Calculated properties

Q: What does ωB97M-V/SMD//B3LYP-D4 give for the second intermediate in the aqueous cleavage of the Ti-N bond of Ti(OH)3-NHTi(OH)3 (a cluster model of the oxidised surface of a nitride of Ti) by HF2⁻ with NH4⁺ (3 further explicit waters, etchant at 1 mol/L, its parts already together, a path on which the metal first binds the new group; at this point: with the bond whole and a new group other than water on the metal)?
A: The Ti(central)–N(leaving) Wiberg index is 0.48.

Task: estimate the ωB97M-V/SMD//B3LYP-D4 result for the first intermediate in the aqueous cleavage of the Ti-N bond of Ti(OOH)(OH)2-NHTi(OH)3 (a cluster model of titanium nitride in peroxide) by H2O2 (keeping its O-O bond) (3 further explicit waters, etchant at 1 mol/L, a path on which the metal first binds the new group; at this point: with the bond whole and a new group other than water on the metal).
Answer: Ti(central)–N(leaving) Wiberg index 0.50, net atomic charge of the titanium centre from intrinsic atomic orbitals 1.45 e and q_IAO(leaving N) -0.94 e

Q: What does ωB97M-V/SMD//B3LYP-D4 give for the intermediate in the aqueous cleavage of the Ti-N bond of Ti(OH)3-NHTi(OH)3 (a cluster model of the oxidised surface of a nitride of Ti) by acetic acid (3 further explicit waters, etchant at 1 mol/L, a path on which the metal first binds the new group; at this point: with the bond whole and a new group other than water on the metal)?
A: The Ti(central)–N(leaving) Wiberg index is 0.49.